Q: What does transition-state theory on HSE06-D3(BJ)//r²SCAN+rVV10 give for the reaction O-H* + Hf(NMe2)4 → O-Hf(NMe2)3* + HNMe2 (Hf(NMe2)4 = tetrakis(dimethylamido)hafnium) at a full inhibitor layer of hexafluoroacetylacetone (enol) (bound by Hhfac + OH* → C5HO2F6* + H2O; 2.5 per nm²) on a-HfO₂ (6.7 OH/nm²) (surface cell area 1.19 nm², p = 10 Pa) (remark: not checked against measurements; a surface atom is drawn up, over an unknown barrier; an unconfirmed saddle; one patch of a glass that a learned potential made; with estimated vibrations)?
A: The log10 of the net rate per site in s⁻¹, ignoring competing reactions (150 °C) is -28.6, the log10 of the net rate per site in s⁻¹, ignoring competing reactions (250 °C) is -24.2 and the log10 of the net rate per site in s⁻¹, ignoring competing reactions (350 °C) is -21.2.

Task: estimate the transition-state theory on HSE06-D3(BJ)//r²SCAN+rVV10 result for the reaction O-[C5H15N2Si]* + Hf(NMe2)4 → O-Hf(NMe2)3* + [C5H15N2Si]NMe2 (Hf(NMe2)4 = tetrakis(dimethylamido)hafnium) at a full inhibitor layer of tris(dimethylamino)(methyl)silane (bound by SiMe(NMe2)3 + H* → SiC5H15N2* + C2H7N; 1.4 per nm²) on a-SiO₂ (4.1 OH/nm²) (surface cell area 1.45 nm², p = 10 Pa) (remark: not checked against measurements; from a constrained structure, not a true saddle; one patch of a glass that a learned potential made; the separated products may be too high; the slab has a lower form; the true top may be higher; with estimated vibrations).
Answer: log10 of the net rate per site in s⁻¹, ignoring competing reactions (150 °C) -15.5, log10 of the net rate per site in s⁻¹, ignoring competing reactions (250 °C) -13.6 and log10 of the net rate per site in s⁻¹, ignoring competing reactions (350 °C) -12.3

Q: What does transition-state theory on rev-vdW-DF2//r²SCAN+rVV10 give for the reaction Ru(EtCp)(dmpd) → Ru(EtCp)* + dmpd* (Ru(EtCp)(dmpd) = (2,4-dimethylpentadienyl)(ethylcyclopentadienyl)ruthenium) on clean Cu(111) (surface cell area 0.88 nm², p = 10 Pa) (remark: this method missed its lab check on sticking probabilities; a higher saddle may lie on the way; a structure isn't fully relaxed; crowded by its periodic images; the product can fall back, so it assumes a further step that takes 1 s; the saddle covers only part of the step; with estimated vibrations)?
A: The log10 of the net rate per site in s⁻¹, ignoring competing reactions (150 °C) is -16.2, the log10 of the net rate per site in s⁻¹, ignoring competing reactions (250 °C) is -15.9, the log10 of the net rate per site in s⁻¹, ignoring competing reactions (350 °C) is -15.6 and the log10 of the net rate per site in s⁻¹, ignoring competing reactions (450 °C) is -15.4.

Task: estimate the transition-state theory on optB88-vdW//r²SCAN+rVV10 result for the reaction C4H12NOSi* + H2O → C4H13NOSi + OH* at a full inhibitor layer of bis(dimethylamino)dimethylsilane (bound by SiMe2(NMe2)2 + H* → SiC4H12N* + C2H7N; 1.8 per nm²) on amorphous Al2O3 with 7.2 OH per nm² (1.11 nm² cell, gas at 10 Pa) (remark: r2SCAN+rVV10 missed its lab check on layers' densities and losses; one patch of a glass that a learned potential made; the slab has a lower form).
Answer: log10 of the net rate per site in s⁻¹, ignoring competing reactions (150 °C) -6.1, log10 of the net rate per site in s⁻¹, ignoring competing reactions (250 °C) -3.8, log10 of the net rate per site in s⁻¹, ignoring competing reactions (350 °C) -2.9 and log10 of the net rate per site in s⁻¹, ignoring competing reactions (450 °C) -2.4

Task: estimate the transition-state theory on optB88-vdW//r²SCAN+rVV10 result for the reaction MoO2Cl2 → MoOCl* + O* + Cl* (in which further bonds part too) on clean Ru(0001) (surface cell area 1.01 nm², p = 10 Pa) (remark: r2SCAN+rVV10 missed its lab check on sticking probabilities; a higher saddle may lie on the way; other bonds change too; the adsorbed molecule has a nearly broken bond; the product can fall back, so it assumes a further step that takes 1 s; the saddle may be that of another motion; with estimated vibrations).
Answer: log10 of the net rate per site in s⁻¹, ignoring competing reactions (150 °C) 0.7, log10 of the net rate per site in s⁻¹, ignoring competing reactions (250 °C) 0.6, log10 of the net rate per site in s⁻¹, ignoring competing reactions (350 °C) 0.5 and log10 of the net rate per site in s⁻¹, ignoring competing reactions (450 °C) 0.5

Q: What does transition-state theory on r²SCAN+rVV10 give for the reaction O-H* + MoCl5 → O-MoCl4* + HCl at a full inhibitor layer of butanethiol (bound by BuSH + OH* → C4H9S* + H2O; 3.0 per nm²), less one molecule per cell, on hydroxylated monoclinic ZrO₂(1̄11) with 4.5 bridging OH nm⁻² (surface cell area 1.33 nm², p = 10 Pa) (remark: not checked against measurements; from a constrained structure, not a true saddle; the true top may be higher; with estimated vibrations)?
A: The log10 of the net rate per site in s⁻¹, ignoring competing reactions (250 °C) is -2.0, the log10 of the net rate per site in s⁻¹, ignoring competing reactions (400 °C) is 1.5 and the log10 of the net rate per site in s⁻¹, ignoring competing reactions (550 °C) is 3.1.

Q: What does transition-state theory on optB88-vdW//r²SCAN+rVV10 give for the reaction [S]* + Ta(NtBu)(NMe2)3 → NMe2* + [S]Ta(NtBu)(NMe2)2 (Ta(NtBu)(NMe2)3 = (tert-butylimido)tris(dimethylamido)tantalum) at a full inhibitor layer of butanethiol (bound by BuSH → C4H9* + S* + ½ H2; 2.7 per nm²), less one molecule per cell, on clean W(110) (surface cell area 1.48 nm², p = 10 Pa) (remark: not checked against measurements; with estimated vibrations)?
A: The log10 of the net rate per site in s⁻¹, ignoring competing reactions (150 °C) is -27.9, the log10 of the net rate per site in s⁻¹, ignoring competing reactions (250 °C) is -22.2 and the log10 of the net rate per site in s⁻¹, ignoring competing reactions (350 °C) is -18.3.

Q: What does transition-state theory on HSE06-D3(BJ)//r²SCAN+rVV10 give for the reaction O-[C3H9Si]* + MoCl5 → O-MoCl4* + [C3H9Si]Cl at a full inhibitor layer of (dimethylamino)trimethylsilane (bound by SiMe3(NMe2) + H* → SiC3H9* + C2H7N; 2.0 per nm²), less one molecule per cell, on OH/NH-covered β-Si₃N₄(0001), with 6.0 OH nm⁻² and 6.0 NH nm⁻² (surface cell area 1.50 nm², p = 10 Pa) (remark: not checked against measurements; an unconfirmed saddle; its electronic state is in doubt; the slab has a lower form; with estimated vibrations)?
A: The log10 of the net rate per site in s⁻¹, ignoring competing reactions (250 °C) is -22.7, the log10 of the net rate per site in s⁻¹, ignoring competing reactions (400 °C) is -17.2 and the log10 of the net rate per site in s⁻¹, ignoring competing reactions (550 °C) is -14.1.

Task: estimate the transition-state theory on optB88-vdW//r²SCAN+rVV10 result for the reaction MoO2Cl2 → MoO2Cl2* (between the inhibitors) at a full inhibitor layer of butanoic acid (bound by nPrCOOH → C4H7O* + O* + ½ H2; 3.9 per nm²) on clean Mo(110) (surface cell area 1.54 nm², p = 10 Pa) (remark: not checked against measurements; a lower path may exist; from a constrained structure, not a true saddle; the inhibitors move aside, over an unknown barrier; the top may be a constrained point on the way into the layer; with estimated vibrations).
Answer: log10 of the net rate per site in s⁻¹, ignoring competing reactions (250 °C) 1.8, log10 of the net rate per site in s⁻¹, ignoring competing reactions (400 °C) 0.2 and log10 of the net rate per site in s⁻¹, ignoring competing reactions (550 °C) -2.4

Q: What does transition-state theory on r²SCAN+rVV10 give for the reaction triazole → C2H2N3* + H* (by N-H scission, on the surface's metal atoms; triazole = 1,2,4-triazole) on bare TiN(100) slab (surface cell area 1.16 nm², p = 10 Pa) (remark: this method missed its lab check on sticking probabilities; assumes that the H is carried off; with estimated vibrations)?
A: The log10 of the net rate per site in s⁻¹, ignoring competing reactions (150 °C) is 2.0, the log10 of the net rate per site in s⁻¹, ignoring competing reactions (250 °C) is 2.0, the log10 of the net rate per site in s⁻¹, ignoring competing reactions (350 °C) is 1.7 and the log10 of the net rate per site in s⁻¹, ignoring competing reactions (450 °C) is 1.5.

Q: What does transition-state theory on r²SCAN+rVV10 give for the reaction Si-H* + BuSH → Si-SBu* + H2 (BuSH = butanethiol) on Si(100)-(2×1):H with one H per dimer atom (surface cell area 1.18 nm², p = 10 Pa) (remark: this method missed its lab check on sticking probabilities; with estimated vibrations)?
A: The log10 of the net rate per site in s⁻¹, ignoring competing reactions (150 °C) is -15.4, the log10 of the net rate per site in s⁻¹, ignoring competing reactions (250 °C) is -12.5, the log10 of the net rate per site in s⁻¹, ignoring competing reactions (350 °C) is -10.6 and the log10 of the net rate per site in s⁻¹, ignoring competing reactions (450 °C) is -9.2.

Task: estimate the transition-state theory on rev-vdW-DF2//r²SCAN+rVV10 result for the reaction [C5H5N]H* + Ru(EtCp)2 → [C5H5N]Ru(EtCp)* + EtCpH (Ru(EtCp)2 = bis(ethylcyclopentadienyl)ruthenium) at a full inhibitor layer of pyridine (bound by pyridine + H* → C5H6N*; 1.4 per nm²) on a-TiO₂ (4.1 OH/nm²) (surface cell area 1.46 nm², p = 10 Pa) (remark: not checked against measurements; one patch of a glass that a learned potential made; the reference layer relaxed to a lower form; with estimated vibrations).
Answer: log10 of the net rate per site in s⁻¹, ignoring competing reactions (150 °C) -22.8, log10 of the net rate per site in s⁻¹, ignoring competing reactions (250 °C) -18.8 and log10 of the net rate per site in s⁻¹, ignoring competing reactions (350 °C) -16.0